First-principles data

PBEsol gives rock-salt AgCl (space group Fm-3m) (+0.8% biaxial strain in the (111) plane) a calculated smallest direct gap of 3.016 eV. Experimentally, unstrained AgCl (Fm-3m) has a smallest direct gap of 5.15 eV (single crystal, direct transition at zone centre).
HSE06@PBE gives GeBi2Sb2Te7 (space group P-3m1) (remark: doubtful: the step to a band edge, which was taken from another method's bands, may not hold here) a calculated smallest direct gap of 0.444 eV.
GW (G0W0 from LDA) gives tetragonal ZrO$_{2}$ (+1% uniaxial strain along [001], other dimensions held) a calculated smallest direct gap of 5.875 eV. In the lab, ZrO2 (tetragonal, P42/nmc) shows a smallest direct gap of 5.87 eV (film, nanostructure, 5 nm layers in Al2O3 nanolaminate, Al2O3 absorption subtracted, optical transmission and reflection).
PBE0 gives VYO$_{4}$ (space group Cmmm) (at 7.5 GPa) a calculated smallest direct gap of 2.957 eV. In experiments on VYO4 (I41/amd) at ambient pressure, the band gap is 3.7 eV (host lattice of activated phosphor).